TaW₆Al (P4/mmm, no. 123), neutral vacant Al site, relative to the pure elements, supercell of 32 atoms by r2SCAN meta-GGA → defect formation energy 3.34 eV
GdFe₅ (P6/mmm, no. 191), neutral vacant Fe site (6-fold site), 36-atom supercell, Fe-rich conditions by DFT (PBEsol) → defect formation energy 1.79 eV
Sc3AgIn2 (P4/mmm), neutral N interstitial, 24-atom cell, from the pure elements by DFT (PBEsol) → defect formation energy -2.00 eV
Ti₄AuAg (P4/mmm, no. 123), neutral vacant Ti site (next to 4 Ag and 8 Ti), relative to the pure elements, supercell of 24 atoms by PET-MAD-S 1.6 (machine-learned potential) → defect formation energy 2.61 eV